As-site Sb in ThCr2Si2-type As2BaRu2 (space group I4/mmm) (1 in 10) was studied in PBE, where its electronic density of states near the Fermi level (within about 0.4 eV) equals 0.428 states/eV per atom.

Within PBE, AuCuSnBi (space group Pmm2) is found to have an electronic density of states near the Fermi level (within about 0.4 eV) of 0.408 states/eV per atom.